Simulation summary

Q: What does DFT (r2SCAN) give for Ca2Co2SiC [Immm]?
A: The shear elastic modulus is 46.0 GPa, the tensile modulus is 120 GPa, the Poisson's ratio σ is 0.30, the volumetric mass density is 3.91 g cm⁻³, the bulk modulus under hydrostatic loading is 91.6 GPa and the AU is 3.0.

Task: estimate the DFT (r2SCAN) result for MnFe7 [I4/mmm].
Answer: shear elastic modulus 71.2 GPa, tensile modulus 186 GPa, Poisson's ratio σ 0.30, volumetric mass density 7.59 g cm⁻³, bulk modulus under hydrostatic loading 158 GPa and AU 1.6